Computed values

Li2HfMoO6 (space group C2) (-1.6% biaxial strain in the (010) plane) was studied in PET-OMAD-S (machine-learned potential), where its strain energy per atom equals 2.424 meV atom⁻¹ and its ⟨σ<sub>∥</sub>⟩ (tension positive) equals -2.130 GPa.
Within r2SCAN meta-GGA, cristobalite-type BPO4 (space group I-4) (-1% uniaxial strain along [110]) is found to have a strain energy per atom of 0.345 meV atom⁻¹ and a tension-positive uniaxial stress of -1.050 GPa.
Within Stillinger-Weber (force field), a sheet of MoWS4 (+3% biaxial strain in its plane) is found to have a strain energy per atom of 21.12 meV atom⁻¹ and an average in-plane stress (tensile positive) of 3.719 N/m.
Within PET-OMat-S (machine-learned potential), orthorhombic Ti<sub>3</sub>MoSi<sub>4</sub> (space group Pmmm) ((010) biaxial strain, ε = -2.25%) is found to have a strain energy per atom of 14.79 meV atom⁻¹ and a ⟨σ<sub>∥</sub>⟩ (tension positive) of -7.474 GPa.
Within bond-order (force field), rhombohedral Cd<sub>2</sub>SeTe (space group R3m) (+3% (0001) biaxial strain, out-of-plane dimension fixed) is found to have a strain energy per atom of 17.16 meV atom⁻¹ and a ⟨σ<sub>∥</sub>⟩ (tension positive) of 2.753 GPa.
Within PET-OMat-S (machine-learned potential), monoclinic InGaO3 (space group C2/m) (+1.5% biaxial strain in the (010) plane) is found to have a strain energy per atom of 4.312 meV atom⁻¹ and a ⟨σ<sub>∥</sub>⟩ (tension positive) of 3.545 GPa.
Sb4S3Te3 (space group C2/m) (+2% biaxial strain in the (001) plane) was studied in optB86b-vdW, where its strain energy per atom equals 3.976 meV atom⁻¹ and its ⟨σ<sub>∥</sub>⟩ (tension positive) equals 1.071 GPa.
delafossite copper indium oxide (+2.25% (0001) biaxial strain, out-of-plane dimension fixed) was studied in PET-OMAD-S (machine-learned potential), where its strain energy per atom equals 10.41 meV atom⁻¹ and its ⟨σ<sub>∥</sub>⟩ (tension positive) equals 5.148 GPa.